Simulation summary

Q: What does SevenNet-0 (machine-learned potential) give for CdNaRbTe2 in Cccm, No. 66?
A: The bulk modulus B0 is 11 GPa.

Q: What does PBEsol give for Ga3AlP3As in Pm?
A: The bulk modulus B0 is 81 GPa.

Task: estimate the PET-OMat-S (machine-learned potential) result for ZrTi5BSb2 in Amm2.
Answer: bulk modulus B0 119 GPa

Task: estimate the PBEsol result for PtCo5Mn6 in Immm, No. 71.
Answer: bulk modulus B0 217 GPa

Q: What does PBEsol give for AgInBaSSe2 in Cmcm, No. 63?
A: The bulk modulus B0 is 50 GPa.

Task: estimate the rVV10 result for PtMnSe4 in C2/m, No. 12 (remark: not the ground state).
Answer: bulk modulus B0 45 GPa

Task: estimate the r2SCAN result for Ir3NiMo2Hg2 in I4mm, No. 107.
Answer: bulk modulus B0 210 GPa

Task: estimate the EAM (force field) result for Co12WTa2 in I4/m, No. 87.
Answer: bulk modulus B0 201 GPa

Task: estimate the SevenNet-0 (machine-learned potential) result for Rh4Ru in C2/m, No. 12.
Answer: bulk modulus B0 245 GPa

Q: What does SevenNet-0+D3(BJ) (machine-learned potential) give for ZnKRbGe in Amm2, No. 38?
A: The bulk modulus B0 is 14 GPa.

Task: estimate the PBEsol result for Al3Ag7 in P-1, No. 2.
Answer: bulk modulus B0 118 GPa

Task: estimate the PBEsol result for ZrYN2 in P4/mmm, No. 123.
Answer: bulk modulus B0 219 GPa

Q: What does PET-OMat-S (machine-learned potential) give for Li3PTe4 in Pmn21?
A: The bulk modulus B0 is 19 GPa.

Task: estimate the PBEsol result for Mn3Re3Cd2Ge4 in Cmmm.
Answer: bulk modulus B0 145 GPa

Task: estimate the HSE06 result for Si2SO3 in C2, No. 5.
Answer: bulk modulus B0 32 GPa

Q: What does PET-MAD-S 1.6 (machine-learned potential) give for ZnSr2NAs in P21/m, No. 11?
A: The bulk modulus B0 is 54 GPa.

Q: What does PBEsol give for AgZnPd10 in C2/m, No. 12?
A: The bulk modulus B0 is 189 GPa.

Task: estimate the PBEsol result for GaPOS3 in P1, No. 1.
Answer: bulk modulus B0 26 GPa

Q: What does rVV10 give for Ga2Te5 (digallium pentatelluride) in Cmc21, No. 36?
A: The bulk modulus B0 is 22 GPa.

Task: estimate the SevenNet-0 (machine-learned potential) result for BaCuSn in C2/m (remark: doubtful: it relaxed to a cell whose proportions differ from the given one's by over 8%).
Answer: bulk modulus B0 31 GPa

Task: estimate the PBEsol result for MgCdSn2O6 in R3.
Answer: bulk modulus B0 145 GPa

Q: What does PBEsol give for RhSc3 in Pnma, No. 62?
A: The bulk modulus B0 is 78 GPa.

Task: estimate the PBEsol result for Pd4Au4Bi in I4/mmm.
Answer: bulk modulus B0 166 GPa

Q: What does PBEsol give for GaSnInTe3 in Fmm2, No. 42?
A: The bulk modulus B0 is 48 GPa.

Task: estimate the PBEsol result for InGa3BP5 in R3m.
Answer: bulk modulus B0 87 GPa

Task: estimate the PBEsol result for TiTa6C7 in R-3m, No. 166.
Answer: bulk modulus B0 331 GPa

Q: What does MACE-MPA-0 (machine-learned potential) give for Rh2Mg2Si in P4/mbm, No. 127?
A: The bulk modulus B0 is 110 GPa.

Task: estimate the MACE-MPA-0 (machine-learned potential) result for In6Cu3Co in P3m1, No. 156.
Answer: bulk modulus B0 74 GPa

Q: What does r2SCAN+rVV10 give for SnHfTe2 in P4mm, No. 99?
A: The bulk modulus B0 is 44 GPa.

Q: What does MACE-MPA-0 (machine-learned potential) give for Ti5MnIr6 in P2/m (remark: not the ground state)?
A: The bulk modulus B0 is 222 GPa.

Task: estimate the PBEsol result for Bi4ZnRh in P4/mmm, No. 123.
Answer: bulk modulus B0 72 GPa

Q: What does PBEsol give for GaIr3Hf3Ge2 in P-62m, No. 189?
A: The bulk modulus B0 is 215 GPa.